First-principles data

transition-state theory on rev-vdW-DF2//r²SCAN+rVV10 gives the reaction [C4H10N]* + Mo(CO)6 → [C4H10N]Mo(CO)5* + CO at a full inhibitor layer of butylamine (bound by BuNH2 → C4H10N* + ½ H2; 5.6 per nm²) on pristine TiN(100) (1.78 nm² slab cell, gas phase at 10 Pa) (remark: not checked against measurements; from a constrained structure, not a true saddle; with estimated vibrations) a log10 of the reaction probability at 250 °C of -43.5.
transition-state theory on ωB97M-V//r²SCAN+rVV10 predicts that the reaction [C4H9S]* + Hf(NMe2)4 → NMe2* + [C4H9S]Hf(NMe2)3 (Hf(NMe2)4 = tetrakis(dimethylamido)hafnium) at a full inhibitor layer of butanethiol (bound by BuSH → C4H9S* + H*; 0.8 per nm²) on clean a-HfO₂ surface (1.19 nm² slab cell, gas phase at 10 Pa) (remark: not checked against measurements; no saddle was found; one patch of a glass that a learned potential made; the products lie above the transition state; with estimated vibrations) has a log10 of the reaction probability at 250 °C of -2.0.
transition-state theory on optB88-vdW//r²SCAN+rVV10 predicts that the reaction Ru(EtCp)2 → C14H17Ru* + H* (by C-H scission; Ru(EtCp)2 = bis(ethylcyclopentadienyl)ruthenium) at a full inhibitor layer of (dimethylamino)dimethyl(3,3,3-trifluoropropyl)silane (bound by SiMe2(C2H4CF3)(NMe2) → SiC7H15NF3* + ½ H2; 1.9 per nm²) on bare Ru(0001) surface (1.57 nm² slab cell, gas phase at 10 Pa) (remark: not checked against measurements; an unconfirmed saddle; may include the layer's own decomposition; other bonds change too; the inhibitors move aside, over an unknown barrier; the true top may be higher; with estimated vibrations) has a log10 of the reaction probability at 250 °C of 0.0.